Simulation summary

Within DFT-PBEsol, tetragonal NaLiHgTe2 [I-4m2] (remark: doubtful: the gap is so narrow that the bands may be inverted) is found to have a directionally averaged hole effective mass (harmonic mean) of 0.078 m_e. Within AM05, monoclinic Ag2LaSbTe3S [Pm] (cell parameters taken from Na2LaSbTe3S) (remark: doubtful) is found to have a directionally averaged hole effective mass (harmonic mean) of 0.330 m_e.